Computed values

According to DFT (r2SCAN), a neutral Sc vacancy (V_Sc) in MgOSc2Zr in P4/mmm (40 atoms/cell) has a mean outward NN displacement Δr around the defect of 0.105 angstrom and a max. displacement of host atoms of 0.105 angstrom.

According to DFT (r2SCAN), S replacing Se (S_Se) in Cd2Cs2OSe2 in C2/m (1 in every 8 substituted) has a unit-cell edge length a of 13.39 angstrom, a unit-cell parameter b of 4.363 angstrom, a lattice constant c of 8.266 angstrom, an average distance from the dopant site to its 3 nearest neighbors of 2.622 angstrom and a ΔV/V (per-atom volumes) of -0.817 %.

At the HLE17 level, Nb2S8VW in Pmm2 (remark: doubtful: a missing or small moment may come from starting with too little spin, or none) shows a near-Fermi-level density of states (DOS, window half-width ≈ 0.4 eV) of 0.630 states/eV per atom.

At the SG4 level, the (110) facet of gallium monoxide (GaO) in Imm2 (8.6 Å slab) (remark: doubtful: it includes the strain energy of another functional's geometry) shows a surface energy per unit area of 1.90 J/m2.

At the DFT-LDA level, the (110) surface of PdCuZnAl in P4mm (8.6 Å film) shows an E_vac − EF of 4.87 eV.

At the DFT (r2SCAN) level, Ti substituting for Hf in ScHfPt4Al2 in P-6m2 (1 in 4) shows a ΔE_sub of 0.80 eV.

According to DFT (r2SCAN), a neutral Hg-on-Se antisite (Hg_Se) in HgSe2Zn in P-4m2 (32-atom cell, μi = μi(pure element)) has a defect formation enthalpy ΔHf of 2.30 eV.

According to PBEsol+DMFT, Mo substituting for Fe in Sc3FeC3 in Cmcm (1 in 4) has a maximum PM-phase persistent d-shell moment of 0.594 μ_B and a largest instantaneous d-shell moment m_inst of 1.807 μ_B.

At the DFT (PBEsol) level, the (11-20) facet of HfN2Y in R-3m (8.2 Å slab) shows a surface energy per unit area of 2.69 J/m2.

At the hybrid DFT (HSE06) level, Mg3S4Zn in Fmm2 shows a V/N of 21.9 Å3/atom.

According to N12, Ag replacing Fe (Ag_Fe) (next to 8 Fe) in Fe3Ge in Fm-3m (1 in every 24 substituted) (remark: doubtful: it includes the strain energy of another functional's geometry) has a ΔE_sub of 2.07 eV.

According to DFT (r2SCAN), the (110) facet of GePd2Si in P4mm (9.6 Å slab) has a near-Fermi-level density of states (DOS, window half-width ≈ 0.2 eV) of 0.226 states/eV per atom.